Simulation summary

r2SCAN+rVV10 run on BiIn2Se4 (space group Imma) finished: density of electronic states at εF = 0.24 per eV per atom
r2SCAN meta-GGA run on La3Au8Sn3 (space group Immm) finished: average atomic basin volume of lanthanum from Bader analysis = 22.3 Å^3, average atomic basin volume of gold from Bader analysis = 23.7 Å^3, average atomic basin volume of tin from Bader analysis = 22.5 Å^3
r2SCAN meta-GGA run on TiCo6Al (space group P4/mmm) finished: magnetic moment at the Ti site = -0.70 μ_B, magnetic moment at the Al site = -0.08 μ_B
r2SCAN+rVV10 run on Tl4Bi2S5 (space group Pnma) finished: ΔEf = -0.49 eV/atom